DFT results

formula & space group & system & method & result & measured \\
\hline
BaPb3Br4F4 & P4mm & - & r2SCAN+rVV10 & theoretical density 7.07 g/cm³; decomposition energy ΔE$_{d}$ (compound minus competing phases) 11 meV atom⁻¹; cohesive energy (E$_{coh}$) 4.02 eV atom⁻¹ & - \\
hexagonal AuBaSn & P6$_{3}$/mmc & - & r2SCAN meta-GGA & theoretical density 7.81 g/cm³; cohesive energy (E$_{coh}$) 3.68 eV atom⁻¹; electronic density of states at the Fermi level N(E$_{F}$) 0.78 per eV per atom & - \\
SrAuAl2Si & I4mm & - & r2SCAN meta-GGA & theoretical density 6.00 g/cm³; cohesive energy (E$_{coh}$) 4.01 eV atom⁻¹; electronic density of states at the Fermi level N(E$_{F}$) 0.24 per eV per atom & - \\
rhombohedral ClKO$_{3}$Si & R3m & - & r2SCAN+rVV10 & theoretical density 2.11 g/cm³; cohesive energy (E$_{coh}$) 4.82 eV atom⁻¹ & - \\
triclinic AgNiO$_{8}$Se$_{2}$ & P-1 & - & r2SCAN meta-GGA & theoretical density 4.80 g/cm³; decomposition energy ΔE$_{d}$ (compound minus competing phases) 6 meV atom⁻¹; cohesive energy (E$_{coh}$) 3.62 eV atom⁻¹ & - \\
rhombohedral KN$_{3}$O$_{2}$Si$_{3}$ & R3 & - & r2SCAN meta-GGA & theoretical density 3.40 g/cm³; decomposition energy ΔE$_{d}$ (compound minus competing phases) 185 meV atom⁻¹; cohesive energy (E$_{coh}$) 5.55 eV atom⁻¹ & - \\
hexagonal GaMn$_{6}$Sn & P-6m2 & - & r2SCAN meta-GGA & theoretical density 6.88 g/cm³; cohesive energy (E$_{coh}$) 3.26 eV atom⁻¹; electronic density of states at the Fermi level N(E$_{F}$) 0.66 per eV per atom & - \\
rhombohedral Mn$_{4}$N$_{8}$Sc$_{3}$ & R-3m & - & r2SCAN meta-GGA & theoretical density 5.21 g/cm³; decomposition energy ΔE$_{d}$ (compound minus competing phases) 81 meV atom⁻¹; cohesive energy (E$_{coh}$) 5.33 eV atom⁻¹; electronic density of states at the Fermi level N(E$_{F}$) 0.12 per eV per atom & - \\
Ba3BiI3 & Pm-3m & - & GGA-PBE & theoretical density 4.67 g/cm³; cohesive energy (E$_{coh}$) 3.29 eV atom⁻¹ & - \\
triclinic B$_{5}$GdO$_{9}$ & P1 & - & r2SCAN meta-GGA & theoretical density 4.80 g/cm³; cohesive energy (E$_{coh}$) 6.81 eV atom⁻¹ & - \\
KCr2F6 & Fm-3m & - & r2SCAN meta-GGA & theoretical density 3.41 g/cm³; cohesive energy (E$_{coh}$) 4.46 eV atom⁻¹; electronic density of states at the Fermi level N(E$_{F}$) 0.248 per eV per atom & - \\
orthorhombic Ag$_{3}$Sb & Pmma & - & r2SCAN meta-GGA & theoretical density 9.40 g/cm³; cohesive energy (E$_{coh}$) 2.71 eV atom⁻¹; electronic density of states at the Fermi level N(E$_{F}$) 0.309 per eV per atom & Ag3Sb (dyscrasite): density = 9.74 g/cm³ (natural mineral) \\
trigonal Cl$_{6}$CrCsV & P3m1 & - & r2SCAN+rVV10 & theoretical density 2.90 g/cm³; cohesive energy (E$_{coh}$) 3.77 eV atom⁻¹ & - \\
YGa & Cmcm & - & r2SCAN meta-GGA & theoretical density 5.51 g/cm³; decomposition energy ΔE$_{d}$ (compound minus competing phases) -34 meV atom⁻¹; cohesive energy (E$_{coh}$) 4.24 eV atom⁻¹; electronic density of states at the Fermi level N(E$_{F}$) 0.53 per eV per atom & - \\
Rb2Te & P4/nmm & - & GGA-PBE & theoretical density 3.38 g/cm³; decomposition energy ΔE$_{d}$ (compound minus competing phases) 54 meV atom⁻¹; cohesive energy (E$_{coh}$) 2.28 eV atom⁻¹ & Rb2Te (phase not stated): density = 3.62 g/cm³ (pycnometric) \\
Co2S & Fm-3m & - & GGA-PBE & theoretical density 7.34 g/cm³; decomposition energy ΔE$_{d}$ (compound minus competing phases) 148 meV atom⁻¹; cohesive energy (E$_{coh}$) 4.56 eV atom⁻¹; electronic density of states at the Fermi level N(E$_{F}$) 0.95 per eV per atom & - \\
cubic CaLi$_{2}$Pb & Fm-3m & - & r2SCAN+rVV10 & theoretical density 5.14 g/cm³; decomposition energy ΔE$_{d}$ (compound minus competing phases) -43 meV atom⁻¹; cohesive energy (E$_{coh}$) 2.66 eV atom⁻¹; electronic density of states at the Fermi level N(E$_{F}$) 0.02 per eV per atom & - \\
triclinic Ca$_{3}$Fe$_{2}$O$_{5}$ & P1 & - & r2SCAN+U & theoretical density 4.20 g/cm³; decomposition energy ΔE$_{d}$ (compound minus competing phases) 48 meV atom⁻¹ & - \\
orthorhombic CeLa$_{2}$O$_{5}$ & Pnma & - & r2SCAN meta-GGA & theoretical density 7.12 g/cm³; decomposition energy ΔE$_{d}$ (compound minus competing phases) 15 meV atom⁻¹; cohesive energy (E$_{coh}$) 6.94 eV atom⁻¹ & - \\
orthorhombic ZnSe·2H$_{2}$O & Pmn2$_{1}$ & - & r2SCAN+D4 & theoretical density 3.00 g/cm³; decomposition energy ΔE$_{d}$ (compound minus competing phases) 31 meV atom⁻¹ & - \\
cubic MgRu & Pm-3m & - & r2SCAN meta-GGA & theoretical density 6.84 g/cm³; cohesive energy (E$_{coh}$) 3.75 eV atom⁻¹ & - \\
rhombohedral CNp$_{2}$ & R-3m & NM calculation & r2SCAN+rVV10 & theoretical density 17.76 g/cm³; cohesive energy (E$_{coh}$) 5.78 eV atom⁻¹; electronic density of states at the Fermi level N(E$_{F}$) 1.218 per eV per atom & - \\
cubic Cl$_{6}$Cs$_{2}$HgMn & Fm-3m & - & r2SCAN+rVV10 & theoretical density 4.42 g/cm³; decomposition energy ΔE$_{d}$ (compound minus competing phases) 3 meV atom⁻¹; cohesive energy (E$_{coh}$) 3.13 eV atom⁻¹ & - \\
monoclinic AlCu$_{4}$F$_{15}$K$_{4}$ & Pm & - & r2SCAN meta-GGA & theoretical density 3.77 g/cm³; cohesive energy (E$_{coh}$) 4.11 eV atom⁻¹ & - \\
hexagonal Be$_{2}$GaPTe$_{2}$ & P6$_{3}$mc & - & r2SCAN meta-GGA & theoretical density 4.74 g/cm³; decomposition energy ΔE$_{d}$ (compound minus competing phases) 25 meV atom⁻¹; cohesive energy (E$_{coh}$) 3.52 eV atom⁻¹ & - \\
β-AgMgSb & - & - & r2SCAN+rVV10 & theoretical density 6.43 g/cm³; decomposition energy ΔE$_{d}$ (compound minus competing phases) 38 meV atom⁻¹; cohesive energy (E$_{coh}$) 2.83 eV atom⁻¹; electronic density of states at the Fermi level N(E$_{F}$) 0.10 per eV per atom & - \\
orthorhombic K$_{2}$NiP$_{2}$ & Cmcm & - & r2SCAN+rVV10 & theoretical density 2.77 g/cm³; decomposition energy ΔE$_{d}$ (compound minus competing phases) -32 meV atom⁻¹; cohesive energy (E$_{coh}$) 3.35 eV atom⁻¹ & - \\
tetragonal FeO$_{6}$Pb$_{2}$Re & P4/mmm & - & r2SCAN+U & theoretical density 9.96 g/cm³; electronic density of states at the Fermi level N(E$_{F}$) 0.52 per eV per atom & - \\
La2CoMnO6 & C2/m & - & r2SCAN+U & theoretical density 6.87 g/cm³ & - \\
scheelite-type KO$_{4}$Re & - & - & r2SCAN meta-GGA & theoretical density 4.73 g/cm³; decomposition energy ΔE$_{d}$ (compound minus competing phases) -211 meV atom⁻¹; cohesive energy (E$_{coh}$) 5.35 eV atom⁻¹ & density = 4.68 g/cm³ (tetragonal) \\
tetragonal BLuPt$_{3}$ & P4mm & - & r2SCAN meta-GGA & theoretical density 16.53 g/cm³; cohesive energy (E$_{coh}$) 6.49 eV atom⁻¹; electronic density of states at the Fermi level N(E$_{F}$) 0.16 per eV per atom & - \\
monoclinic F$_{13}$Fe$_{4}$ & Cm & - & PBE+U & theoretical density 3.31 g/cm³ & - \\